First-principles data

With PBEsol on HSE06 geometries, we obtain for La on Hf's site next to Si on Hf's site in monoclinic HfO2 (P21/c) (charge 0, spin 1/2, about C1 symmetry, nucleus: O with 3 Hf at 2.05 to 2.12 Å, 2.68 Å from the atom with the most spin) (remark: a lower, rearranged state exists) an a_iso(¹⁷O) of -3.74 MHz, an A_dip(¹⁷O) (A∥ = A_iso + 2A_dip) of -4.56 MHz, a quadrupolar coupling constant χ of oxygen-17 of -0.49 MHz and a N↑ − N↓ in the atom's Voronoi cell of 0.028 electrons.
With r2SCAN on HSE06 geometries, we obtain for Y on Al's site next to interstitial H in alpha-Al2O3 (R-3c) (charge 0, spin 1/2, about C1 symmetry, nucleus: O with 4 Al at 1.86 to 1.98 Å and 1 H at 2.01 Å, 2.01 Å from the atom with the most spin) (remark: this charge is never the stable one; in a test radical the isotropic part was over 25% off the all-electron value) an a_iso(¹⁷O) of -45.5 MHz and an A_dip(¹⁷O) (A∥ = A_iso + 2A_dip) of -10.6 MHz.
Calculations on the chlorine-nitrogen pair (Cl_O–N_O) in monoclinic zirconium dioxide (P2₁/c, no. 14) (charge +1, spin 1/2, on the O site with 3 Zr at a mean 2.09 Å and the O site with 3 Zr at a mean 2.09 Å, about C1 symmetry, nucleus: O with 3 Zr at 2.04 to 2.22 Å, 2.77 Å from the atom with the most spin) with PBEsol on HSE06 geometries (remark: this charge is never the stable one) yield an a_iso(¹⁷O) of -8.72 MHz, an A_dip(¹⁷O) (A∥ = A_iso + 2A_dip) of -6.97 MHz, a quadrupolar coupling constant χ of oxygen-17 of -0.71 MHz and a N↑ − N↓ in the atom's Voronoi cell of 0.045 electrons.